Task: estimate the DFT-r2SCAN result for tetragonal Y2Pd3AgSn4 intermetallic (P-4m2).
Answer: N(E_F) with SOC 0.41 per eV per atom